Simulation summary

Mn3Zn5 [Cmmm] / r2SCAN / shear modulus of elasticity: 42.7 GPa / E-modulus: 111 GPa / Poisson's coefficient ν: 0.30 / density: 7.25 g/cm^3 / bulk modulus under hydrostatic loading: 91.3 GPa / A^U: 4.6